LDA gives SnMg2S3 [P3m1] a mean electron effective mass of 0.65 m_e.
rVV10 gives C₂F₆Hg₂O₆Se₂ [P1̄] (at p = 1.5 GPa) a volume of 14.5 Å³/atom.
PBEsol gives PdPtB [P2/m] (+1.5% biaxial strain in the (001) plane) a volume of 12.7 Å³/atom.
PBEsol+SOC gives CrAu₂ [I4/mmm] a net magnetic moment of 0.00 μB/atom.
r2SCAN gives Hg4SeSTe2 [I-4] (on the lattice of Cd4SeSTe2) a mean distance to the nearest neighbour of 2.652 Å and a mean distance from the Hg site to its 4 nearest neighbours of 2.724 Å.
PET-OMat-S (machine-learned potential) predicts that FeGe₂SeTe₂ [Immm] (remark: not the ground state) has a bulk modulus of 51 GPa.
LDA gives chalcopyrite CdSnP2 [I-42d] (+1.8% shear strain between [110] and [001]) (remark: doubtful: the gap is so narrow that the bands may be inverted) a mean electron effective mass of 0.03 m_e. In the lab, unstrained CdSnP2 (chalcopyrite, I-42d) shows an electron mass of 0.036 m_e (300 K).
r2SCAN gives Mo₂NiCuAl₄ [Amm2] a volume of 13.7 Å³/atom.